According to DD-r2SCANH with spin-orbit coupling, the cesium barium cerium oxide Cs2BaCeO4 (space group C2/m) has a computed band gap Eg of 4.86 eV.

At the G0W0 with spin-orbit coupling level, rock-salt BaTe shows a computed band gap Eg of 2.76 eV.

At the r²SCAN level, RhAuAl4 intermetallic (space group I4_1/amd) shows a computed band gap Eg of 0.00 eV.

According to HSE, Rb2BiPaO6 (space group Fm-3m) has a computed band gap Eg of 2.94 eV.